First-principles data

GeSn₇ (#215), neutral tin-site vacancy (next to 1 Ge and 3 Sn), 32 atoms per supercell by RPBE → density of states within about 0.4 eV of the Fermi level 0.339 states/eV per atom